Simulation summary

r2SCAN+rVV10 predicts that Ti₃ZnO in #63 has a shear elastic modulus of 101 GPa and a tensile modulus of 250 GPa. r2SCAN gives Zr₈Ge₇RuO₃₂ in #5 a net magnetic moment μ of 0.00 μB per atom. r2SCAN gives La₂Mn₂O₃Se₂ in #139 a shear elastic modulus of 45 GPa and a tensile modulus of 114 GPa. r2SCAN gives Nb₇Rh in #166 a net magnetic moment μ of 0.00 μB per atom.